Calculated properties

La2CrFeO6 (#123) by vdW-DF-cx (remark: not the ground state) -> density of states within about 0.2 eV of the Fermi level 0.435 states/eV per atom, spin polarisation near the Fermi level 7.40 %, largest spin moment on one atom 2.738 μB
WTiS3Te (#156) by LDA -> density of states within about 0.2 eV of the Fermi level 0.695 states/eV per atom, largest spin moment on one atom 0.001 μB
GaAlNP (Pm), +6.75% shear strain between [010] and [100] by GGA-PBE -> density of states within about 0.2 eV of the Fermi level 0.071 states/eV per atom, energy relative to the unstrained cell 11.45 meV/atom, shear stress 3.432 GPa
LiInAsCl (P-6m2) by GGA-PBEsol -> density of states within about 0.2 eV of the Fermi level 1.142 states/eV per atom, mean Fermi velocity 2.242 10⁵ m/s